Computed values

When VO(OH)₂–OVO(OH)₂ + H2O (aqueous V–O cleavage, V₂O₅ cluster model) (3 extra explicit H2O, pure water, hydrolysis reaction) is calculated with r2SCAN-D4/SMD//B3LYP-D4 (remark: this method missed its lab check; the change with temperature is unreliable; the metal has fewer neighbors than in many solids, so may react far more easily than its film; the metal may hold too few waters; ωB97M-V's barriers on metals are below measured ones; forms with a further bridge, which can be much lower, were left out), the log10 of the per-bond transition state theory rate in s⁻¹ at 80 °C in pure H2O is 4.1 and the log10 of the per-bond transition state theory rate in s⁻¹ at 160 °C in pure H2O is 3.9.

We ran ωB97M-V/C-PCM//B3LYP-D4 on aqueous Si–N bond breaking in Si(NHSiH₃)₃–NH₂ (model cluster for silicon nitride) by the HO₂⁻ ion without breaking its O–O bond (with 3 extra explicit water molecules and 1 M etchant, via an associative route) (remark: this method missed its lab check; the change with temperature is unreliable; ωB97M-V's Si-N barriers are far below those from measured etch rates) and found that its log10 of the Eyring rate constant per bond (s⁻¹) at 80 °C and 1 M etchant is 4.3.

When OH⁻ attack on a GaF₂(H₂O)-NHGa(OH)₂(H₂O) cluster representing GaN with Ga–N bond rupture in aqueous medium (extra explicit H2O: 3, etchant: 1 mol/L, reaction type: hydrolysis) is calculated with r2SCAN-D4/SMD//B3LYP-D4 (remark: this method missed its lab check; the change with temperature is unreliable; the metal has fewer neighbors than in many solids, so may react far more easily than its film; the metal may hold too few waters; ωB97M-V's barriers on metals are below measured ones; forms with a further bridge, which can be much lower, were left out), the log10 of the Eyring rate constant per bond (s⁻¹) at 80 °C and 1 M etchant is 4.9.

When the aqueous cleavage of the Si-Si bond of Si(OH)3-SiH2PH2 (a cluster model of phosphorus-doped silicon) by F⁻ (3 further explicit waters, etchant at 1 mol/L, associative path) is calculated with DLPNO-CCSD(T)/CBS//B3LYP-D4 plus ωB97M-V/SMD solvation (remark: this method missed its lab check; the change with temperature is unreliable), the log10 of the Eyring rate constant per bond (s⁻¹) at 80 °C and 1 M etchant is 4.7.

When aqueous-phase scission of the aluminum–nitrogen bond in Al(OH)₂(H₂O)-NH₂ (a molecular model for AlN) by HCl (pathway with the new ligand coordinating to the metal first, 3 additional explicit waters, preformed etchant complex at 1 mol/L) is calculated with LC-ωPBE-D3(BJ)/SMD//B3LYP-D4 (remark: this method missed its lab check; the change with temperature is unreliable; the metal has fewer neighbors than in many solids, so may react far more easily than its film; the metal may hold too few waters; ωB97M-V's barriers on metals are below measured ones), the log₁₀(k_TST/s⁻¹) per bond (80 °C, [preassociated etchant] = 1 M) is 6.6.

When the splitting of the silicon model compound SiF₃-SiH₂F at the Si-Si bond by the F⁻ anion in water (with 3 extra explicit water molecules and 1 M etchant, via an associative route) is calculated with ωB97M-V/C-PCM//B3LYP-D4 (remark: this method missed its lab check; the change with temperature is unreliable; rough, as its top isn't a saddle), the log10 of the Eyring rate constant per bond (s⁻¹) at 80 °C and 1 M etchant is 1.0.

We ran r2SCAN-D4/SMD//B3LYP-D4 on the aqueous cleavage of the Si-O bond of Si(OH)3-OC(O)CH3 (a cluster model of deposited SiO2) by acid hydrolysis with H3O⁺ (with 3 extra explicit water molecules and 1 M etchant, via an associative route) (remark: this method missed its lab check; the change with temperature is unreliable; probably too high, as the hydronium must stay beside the bond) and found that its log10 of the Eyring rate constant per bond (s⁻¹) at 80 °C and 1 M etchant is 2.8 and its log10 of the Eyring rate constant per bond (s⁻¹) at 160 °C and 1 M etchant is 2.6.

When the aqueous cleavage of the Si-O bond of Si-OH at a bridgehead of the cage Si(OSiH2O)3SiH (a cluster model of SiO2) by water (+3 explicit H2O, pure H2O, associative) is calculated with LC-ωPBE-D3(BJ)/SMD//B3LYP-D4 (remark: this method missed its lab check; the change with temperature is unreliable), the log10 of the per-bond transition state theory rate in s⁻¹ at 80 °C in pure H2O is -1.2 and the log10 of the per-bond transition state theory rate in s⁻¹ at 160 °C in pure H2O is -0.5.

We ran ωB97M-V/C-PCM//B3LYP-D4 on the F⁻-mediated oxidation of the Si-Si linkage of cluster Si(SiH₃)₃-SiH₃ (silicon model) by H₂O₂ in H2O (microsolvated by 3 additional waters, 1 M etchant with its components preassociated, oxidation via a stepwise route) (remark: this method missed its lab check; the change with temperature is unreliable) and found that its log₁₀(k_TST/s⁻¹) per bond (80 °C, [preassociated etchant] = 1 M) is -1.8.

We ran r2SCAN-D4/SMD//B3LYP-D4 on HF-induced Si–H bond breaking in the silicon model cluster SiH(SiH₃)F–H in water (with 3 extra explicit water molecules and 1 M etchant, via an associative route) (remark: this method missed its lab check; the change with temperature is unreliable) and found that its log10 of the Eyring rate constant per bond (s⁻¹) at 80 °C and 1 M etchant is 5.7.

When Si-N bond scission by aqueous H₃PO₄ in Si(OH)₃-NHSi(OH)₃ (a model cluster for Si3N4) (with 3 extra explicit water molecules and 1 M etchant, via an associative route) is calculated with ωB97M-V/C-PCM//B3LYP-D4 (remark: this method missed its lab check; ωB97M-V's Si-N barriers are far below those from measured etch rates), the log10 of the Eyring rate constant per bond (s⁻¹) at 25 °C and 1 M etchant is 7.1.

We ran PBE0-D3(BJ)/SMD//B3LYP-D4 on the oxidative reaction between the ClO⁻ ion and the Ge–H bond of Ge(SiH₃)₃–H (model cluster for SiGe) in aqueous medium (etchant conc. 1 M, single-step oxidation, 3 added explicit H₂O) (remark: this method missed its lab check; the change with temperature is unreliable; B3LYP-D4 and ωB97M-V disagree, so the saddle may be misplaced; only the oxidant's O transfer was searched, and its Cl transfer may be much faster; ωB97M-V's barriers for Ge and SiGe are far above those from measured etch rates) and found that its log10 of the Eyring rate constant per bond (s⁻¹) at 80 °C and 1 M etchant is -1.4.